Formula; Symmetry; Case; Method; Remark; Theoretical bandgap [eV]
BaPd4O8; R-3m; on the lattice of BaNi4O8; DFT (PBEsol); doubtful: a missing or small moment may come from starting with too little spin, or none; 0.00